GGA-PBEsol run on Ca₂CuFeO₃S(100) slab (space group P4/nmm), film thickness 7.5 Å finished: surface energy σ = 0.80 J m⁻²
PBEsol+D3(BJ) run on CdGeN2 (space group I-42d), (110) surface, 5.2 Å film (remark: doubtful: it includes the strain energy of another functional's geometry) finished: surface energy σ = 1.98 J m⁻²
r2SCAN+D3(BJ) run on intermetallic Rh₄Pd(001) slab (space group Immm), film thickness 6.7 Å finished: surface energy σ = 3.10 J m⁻²
DFT-LDA run on TeO₂(010) slab (space group Ima2), film thickness 13.1 Å (remark: doubtful: it includes the strain energy of another functional's geometry) finished: surface energy σ = 0.55 J m⁻²
GGA-PBEsol run on calcium tungsten oxide CaWO₄ (space group I4₁/amd), (100) surface, film thickness 3.7 Å finished: surface energy σ = 0.41 J m⁻²
revTPSS run on HgSbTeI(010) slab (space group Cm), film thickness 4.2 Å (remark: doubtful: it includes the strain energy of another functional's geometry) finished: surface energy σ = 0.15 J m⁻²
rev-vdW-DF2 run on intermetallic ScPd₄Ga₂Al(101̄0) slab (space group R3̄m), film thickness 6.3 Å (remark: doubtful: it includes the strain energy of another functional's geometry) finished: surface energy σ = 1.49 J m⁻²
vdW-DF2 run on intermetallic CoNiCuAl₂(112̄0) slab (space group P3m1), film thickness 7.8 Å finished: surface energy σ = 1.33 J m⁻²
HSE run on CdGaSbSe(112̄0) slab (space group R3m), film thickness 6.5 Å finished: surface energy σ = 0.42 J m⁻²
PET-OMat-S (machine-learned potential) run on barium scandium silicide BaScSi (space group P4/nmm), (101) surface, film thickness 8.0 Å finished: surface energy σ = 0.69 J m⁻²
r²SCAN run on Zr3Au3Cu2 (space group P-62m), (10-10) surface, 11.9 Å film finished: surface energy σ = 1.73 J m⁻²
SevenNet-0 (machine-learned potential) run on NiAs-type TiSe(112̄0) slab, film thickness 8.4 Å finished: surface energy σ = 0.62 J m⁻²
EAM (force field) run on intermetallic AgCu₇(110) slab (space group P4/mmm), film thickness 7.4 Å finished: surface energy σ = 1.23 J m⁻²
HSE run on LaMnSbO6 (space group P312), (11-20) surface, 5.1 Å film finished: surface energy σ = 1.15 J m⁻²
GGA-PBEsol run on titanium tantalum oxide TiTaO₄ (space group P2₁/c), (001) surface, film thickness 10.1 Å (remark: doubtful) finished: surface energy σ = 1.29 J m⁻²
HISS run on intermetallic WRu₁₂(001) slab (space group Im3̄), film thickness 10.7 Å (remark: doubtful: it includes the strain energy of another functional's geometry) finished: surface energy σ = 3.14 J m⁻²
HSE run on Y2Al3Si2 (space group C2/m), (100) surface, 9.9 Å film (remark: doubtful: it includes the strain energy of another functional's geometry) finished: surface energy σ = 1.34 J m⁻²
vdW-DF3-opt2 run on intermetallic In₁₀Sn₄Bi(100) slab (space group I4/m), film thickness 11.2 Å (remark: doubtful: it includes the strain energy of another functional's geometry) finished: surface energy σ = 0.45 J m⁻²
PET-OMat-S (machine-learned potential) run on FeNiGe (space group P63/mmc), (10-10) surface, 10.4 Å film (remark: not the ground state) finished: surface energy σ = 1.43 J m⁻²
r²SCAN run on AgSbSe(010) slab (space group Pnma), film thickness 4.3 Å finished: surface energy σ = 0.31 J m⁻²
MACE-MPA-0+D3(BJ) (machine-learned potential) run on barium bismuth oxide Ba₅Bi₂O₂ (space group C2/m), (010) surface, film thickness 11.1 Å finished: surface energy σ = 0.47 J m⁻²
r²SCAN run on hafnium titanium nitride HfTiN₂ (space group C2/m), (100) surface, film thickness 13.9 Å finished: surface energy σ = 2.84 J m⁻²
HSE run on intermetallic Fe₄PdNi₅(110) slab (space group Pmmm), film thickness 4.1 Å (remark: doubtful: it includes the strain energy of another functional's geometry) finished: surface energy σ = 1.80 J m⁻²
MACE-MPA-0+D3(BJ) (machine-learned potential) run on Ba₂PN₃(001) slab (space group P1̄), film thickness 18.8 Å finished: surface energy σ = 0.95 J m⁻²
r²SCAN run on intermetallic La₃Ir₂PtSn₃(101̄0) slab (space group P6̄2m), film thickness 19.4 Å finished: surface energy σ = 1.10 J m⁻²
WC run on V4AuAsN2 (space group P-6m2), (11-20) surface, 7.5 Å film (remark: doubtful: it includes the strain energy of another functional's geometry) finished: surface energy σ = 2.16 J m⁻²
DFT-LDA run on InAl₃PAs₃(112̄0) slab (space group P3m1), film thickness 4.0 Å (remark: doubtful: it includes the strain energy of another functional's geometry) finished: surface energy σ = 0.67 J m⁻²
r2SCAN+SOC run on intermetallic BaZnSn(112̄0) slab (space group P6₃/mmc), film thickness 4.6 Å (remark: doubtful: it includes the strain energy of another functional's geometry) finished: surface energy σ = 0.67 J m⁻²
HSE run on PtB (space group I4/mmm), (100) surface, 7.6 Å film (remark: doubtful: it includes the strain energy of another functional's geometry) finished: surface energy σ = 2.17 J m⁻²
HSE run on KGaPo₂(101) slab (space group I4/mcm), film thickness 8.2 Å finished: surface energy σ = 0.24 J m⁻²
r2SCAN+D3(BJ)-ATM run on intermetallic TaW₂Mo(110) slab (space group P4mm), film thickness 9.0 Å finished: surface energy σ = 3.52 J m⁻²
SevenNet-0 (machine-learned potential) run on rhodium zinc silicide Rh₅Zn₄Si (space group P4/mmm), (110) surface, film thickness 6.2 Å finished: surface energy σ = 1.71 J m⁻²